First-principles data

PBE+D3(BJ) gives WVS₂Se₂ in P3̄m1 an enthalpy of formation of -0.8 eV/atom. DFT (PBEsol) gives Nb₄Zn₃Al₆Si₃ in Pmm2 an enthalpy of formation of -0.4 eV/atom. SevenNet-l3i5 (machine-learned potential) gives In₂GaAl₃P₃As₃ in Cm an enthalpy of formation of -0.4 eV/atom. DFT (PBE) predicts that tantala in Pbam has an enthalpy of formation of -2.9 eV/atom. When Ta2O5 (phase not stated) is measured, the formation enthalpy is -2090.9 kJ/mol (298 K). MACE-MPA-0 (machine-learned potential) gives Co₂Ni₃Si₁₀ in Immm an enthalpy of formation of -0.4 eV/atom. MACE-MPA-0 (machine-learned potential) gives CaZrO₂S in P4/mmm an enthalpy of formation of -2.6 eV/atom. WC gives In₂GaAlO₆ in P6̄m2 an enthalpy of formation of -2.1 eV/atom. DFT (PBEsol) gives Al2GaPAs2 in Imm2 an enthalpy of formation of -0.4 eV/atom. DFT (PBEsol) gives Re₂S₃Te in P3m1 (remark: doubtful: it includes the strain energy of another functional's geometry) an enthalpy of formation of -0.2 eV/atom. DFT (r2SCAN) gives Sr₂Pd₂Mg in C2/c an enthalpy of formation of -0.6 eV/atom. AM05 predicts that BeCd₃O₄ in I4̄2m (remark: doubtful: it includes the strain energy of another functional's geometry) has an enthalpy of formation of -1.3 eV/atom. MACE-MPA-0 (machine-learned potential) predicts that Pb₃GeSn₂ in Cm has an enthalpy of formation of 0.2 eV/atom. DFT (r2SCAN) predicts that Ge₂Ga₂O₅ in P3̄m1 (remark: doubtful: it includes the strain energy of another functional's geometry) has an enthalpy of formation of -1.2 eV/atom. DFT (PBEsol) predicts that aluminum antimonide in P6₃/mmc has an enthalpy of formation of 0.0 eV/atom. Experiment gives AlSb (F-43m) a formation enthalpy of -50.4 kJ/mol (298 K). DFT (r2SCAN) predicts that Hf₃Al₃C₅ in P6₃/mmc has an enthalpy of formation of -0.8 eV/atom. PET-MAD-S 1.6 (machine-learned potential) gives Mg₂Hg₄S₃Te₃ in P3m1 an enthalpy of formation of -0.6 eV/atom. PET-OMat-S (machine-learned potential) predicts that TiRuNiGa in P4mm has an enthalpy of formation of -0.5 eV/atom. DFT (PBE) gives Pb₂HfNbO₆ in P4/mmm an enthalpy of formation of -2.2 eV/atom. PW91 predicts that ScAlO3 in R32 (remark: doubtful: it includes the strain energy of another functional's geometry) has an enthalpy of formation of -3.3 eV/atom. PBE+U predicts that CsFe₂F₅ in C2/c has an enthalpy of formation of -2.7 eV/atom. DFT (r2SCAN) predicts that ThCr2Si2-type LaPd₂As₂ has an enthalpy of formation of -1.0 eV/atom. revPBE gives Sn₃SSeTe in Imm2 an enthalpy of formation of -0.4 eV/atom. SevenNet-l3i5+D3(BJ) (machine-learned potential) predicts that NaBa₂Ta₃O₁₀ in P4/mmm has an enthalpy of formation of -2.9 eV/atom. DFT (PBEsol) gives InAlAsSb in Ima2 (Cm order) an enthalpy of formation of -0.2 eV/atom.